Calculated properties

crystal & space group & case & method & remark & result \\
\hline
4H-SiC & P63mc & vanadium (V, which isn't a vacancy) on Si's site next to a vacancy of Si, in its lowest form at each charge & DFT-HSE06 & the spin is unsure; not checked against measurements & change in formation energy at a hydrostatic volume change of -1.5% (charge -1, Fermi level at the valence band top) 90 meV; change in formation energy at a hydrostatic volume change of +1.5% (charge -1, Fermi level at the valence band top) -102 meV; change in formation energy at -2% biaxial strain in the (001) plane (charge -1, Fermi level at the valence band top) 53 meV; change in formation energy at +2% biaxial strain in the (001) plane (charge -1, Fermi level at the valence band top) -416 meV; change in formation energy at -1% strain under uniaxial stress along [100] in the most favourable orientation (charge -1, Fermi level at the valence band top) -48 meV; change in formation energy at +1% strain under uniaxial stress along [100] in the most favourable orientation (charge -1, Fermi level at the valence band top) -124 meV \\
α-Al2O3 & - & nearest-neighbor Y_Al–C_Al pair, most stable geometry for each charge state & DFT-HSE06 & not checked against measurements & change in formation energy at a hydrostatic volume change of -1.5% (charge +1, Fermi level at the valence band top) 369 meV; change in formation energy at a hydrostatic volume change of +1.5% (charge +1, Fermi level at the valence band top) -376 meV; change in formation energy at -2% biaxial strain in the (001) plane (charge +1, Fermi level at the valence band top) 646 meV; change in formation energy at +2% biaxial strain in the (001) plane (charge +1, Fermi level at the valence band top) -491 meV; change in formation energy at -1% strain under uniaxial stress along [100] in the most favourable orientation (charge +1, Fermi level at the valence band top) 76 meV; change in formation energy at +1% strain under uniaxial stress along [100] in the most favourable orientation (charge +1, Fermi level at the valence band top) -122 meV \\
wurtzite GaN & P63mc & Be on Ga's site next to S on N's site, in its lowest form at each charge & DFT-HSE06 & not checked against measurements & change in formation energy at a hydrostatic volume change of -1.5% (charge 0) 81 meV; change in formation energy at a hydrostatic volume change of +1.5% (charge 0) -82 meV; change in formation energy at -2% biaxial strain in the (001) plane (charge 0) 166 meV; change in formation energy at +2% biaxial strain in the (001) plane (charge 0) -178 meV; change in formation energy at -1% strain under uniaxial stress along [100] in the most favourable orientation (charge 0) 8 meV; change in formation energy at +1% strain under uniaxial stress along [100] in the most favourable orientation (charge 0) -40 meV \\
ZB InP & - & nearest-neighbor V_In–Sn_In pair, most stable geometry for each charge state & DFT-HSE06 & - & change in formation energy at a hydrostatic volume change of -1.5% (charge -2, Fermi level at the valence band top) -153 meV; change in formation energy at a hydrostatic volume change of +1.5% (charge -2, Fermi level at the valence band top) 125 meV; change in formation energy at -2% biaxial strain in the (001) plane in the most favourable orientation (charge -2, Fermi level at the valence band top) -368 meV; change in formation energy at +2% biaxial strain in the (001) plane in the most favourable orientation (charge -2, Fermi level at the valence band top) -138 meV; change in formation energy at -1% strain under uniaxial stress along [110] in the most favourable orientation (charge -2, Fermi level at the valence band top) -152 meV; change in formation energy at +1% strain under uniaxial stress along [110] in the most favourable orientation (charge -2, Fermi level at the valence band top) -34 meV \\
alpha-quartz GeO2 & P3121 & nearest-neighbor F_O–F_O pair, most stable geometry for each charge state & DFT-HSE06 & the pair may not be bound; not checked against measurements & change in formation energy at a hydrostatic volume change of -1.5% (charge +2, Fermi level at the valence band top) -3 meV; change in formation energy at a hydrostatic volume change of +1.5% (charge +2, Fermi level at the valence band top) 2 meV; change in formation energy at -2% biaxial strain in the (001) plane (charge +2, Fermi level at the valence band top) 2 meV; change in formation energy at +2% biaxial strain in the (001) plane (charge +2, Fermi level at the valence band top) 28 meV; change in formation energy at -1% strain under uniaxial stress along [100] in the most favourable orientation (charge +2, Fermi level at the valence band top) -16 meV; change in formation energy at +1% strain under uniaxial stress along [100] in the most favourable orientation (charge +2, Fermi level at the valence band top) -13 meV \\